Task: estimate the PBE+D3(BJ) result for Bi substituting for Se in Mo2S2SeTe in P3m1 (1 in 4).
Answer: lattice parameter along the a axis 3.250 Å, c-axis length 12.88 Å, average bond length at the dopant site (3 nearest neighbors) 2.843 Å and volumetric strain based on volume per atom 1.601 %

Q: What does GGA-PBEsol give for a (010)-oriented ordered Ga0.25Al0.75As0.75Sb0.25 surface in Cm (10.2 Å thick layer)?
A: The conduction band minimum below the vacuum level is 4.5 eV.

Task: estimate the DFT-LDA result for In2Ga3AlSb6 in Pm.
Answer: volume 30 A^3/atom

Q: What does GGA-PBEsol give for a thin (111)-oriented layer of Fe3Pt (~11 Å thick, outermost Fe replaced by Mn)?
A: The magnetization M is 2.3 μ_B/atom.